| crystal | case | method | remark | most stable charge state for E_F at the valence band maximum of orthorhombic HfO2 [e] | lowest-energy charge state with the Fermi level at the conduction-band minimum of orthorhombic HfO2 [e] |
|---|---|---|---|---|---|
| single oxygen vacancy near the interface between (100)-oriented orthorhombic HfO2 and the amorphous SiO2 beneath it | d = 0.3 Å from interface 2 into the orthorhombic HfO2 layer, nearest neighbours 2 Hf, 1 Si | DFT (r2SCAN) | one site in one model; shallow levels aren't counted; the defect moves or rebonds away from this site | 2 | -2 |